DFT results

- Si(001)-2×1 with adsorbed H on all spectator sites, band of the rock of BH2 bonded to Ge and Si (mixed with the twist of BH2 bonded to Ge and Si; one mode per cell) at the reacting site after the step B2H6(g) → BH3* + BH3(g) (at the two atoms of one dimer (bare Si and bare Ge)), cell area 2.4 nm²: r2SCAN+rVV10 (remark: not checked against measurements; this method's intensities are noisy on Si and Ge, and weak ones by twofold or more; the product may have lower forms) I_IR per cell (E ⊥ surface) 0.1 km/mol
- α-cristobalite SiO₂(101) with a single-silanol density of 4.9 nm⁻², band of the Si-O stretch of O bonded to Hf and Si (mixed with the Hf-O stretch of O bonded to Hf and Si; motion of the slab's own bonds; one mode per cell) at the reacting site after the step O-Hf(C5H5)(NMe2)2* → O-HfH(C5H5)(NMe2)* + MeN=CH2 (earlier: HfCp(NMe2)3 binds at O-H and loses NMe2 as HNMe2), cell area 1.6 nm²: PBEsol (remark: not checked against measurements; the product may have lower forms; rough, from few k-points) in-plane infrared intensity I_x + I_y per cell 150 km/mol